First-principles data

monoclinic hafnia in P2₁/c, No. 14, pair made of Sc substituting for Hf and H at an interstitial site, charge 0, C1 symmetry, local vibrational mode: the highest of 3, mainly a stretch of O-H
functional: DFT (r2SCAN)
fractional contribution of the defect's hydrogen atom to the kinetic energy of the mode: 0.94
mode kinetic energy fraction on O at 0.98 Å from the defect's H: 0.06